{"compound": "Ag2CuAl3", "space_group": "P3m1, #156", "method": "optB88-vdW", "average volume per atom [Å³ per atom]": 16}
{"compound": "ScZr2Al", "space_group": "I-4m2, #119", "method": "vdW-DF", "DOS within ~0.2 eV of EF [states/eV per atom]": 0.795, "mean magnitude of the group velocity on the Fermi surface [10⁵ m/s]": 2.440}
{"compound": "Al3Ga2As5", "space_group": "Imm2, #44", "method": "HSE", "remark": "without LO-TO splitting", "highest-frequency Γ mode without LO–TO splitting [cm⁻¹]": 371}
{"compound": "Sc3Te2Se", "space_group": "P-3m1, #164", "system": "-3% axial strain in the [0001] direction", "method": "MACE-MPA-0 (machine-learned potential)", "lowest optical phonon frequency at Γ (imaginary shown as negative) [cm⁻¹]": 83.88}
{"compound": "pseudobrookite-type Al2TiO5", "system": "+1.2% axial strain in the [010] direction", "method": "r²SCAN", "static dielectric constant κ": 15}
{"compound": "Rb2SnBrI3", "space_group": "Immm, #71", "system": "lattice parameters set to Cs2SnBrI3 values", "method": "evGW@r²SCAN", "theoretical direct band gap [eV]": 2.297}
{"compound": "Rb2InBiI6", "space_group": "R3, #146", "system": "P = 1 GPa", "method": "HSE", "average volume per atom [Å³ per atom]": 46}
{"compound": "Sc3GaO", "space_group": "Pmmm, #47", "method": "optB88-vdW", "theoretical band gap Eg [eV]": 0.0}